Simulation summary

With transition-state theory on r2SCAN+rVV10 (no better than guessing on published processes), we obtain for the initial uptake of (cyclopentadienyl)tris(dimethylamido)hafnium with no inhibitor on Ru(0001), with a full layer of H in fcc hollows versus amorphous SiO2 with 4.1 OH per nm² (precursor at 10 Pa) (remark: this method missed its lab check on sticking probabilities; first steps on ideal surfaces, not a film's selectivity; one patch of a glass that a learned potential made; the slab has a lower form; this approach missed its lab check on selectivity; uptake on H-covered Ru is rough) a log10 of the uptake rate on H-covered Ru over that on SiO2 (150 °C) of -8.1, a log10 of the uptake rate on H-covered Ru over that on SiO2 (250 °C) of -7.7 and a log10 of the uptake rate on H-covered Ru over that on SiO2 (350 °C) of -7.4.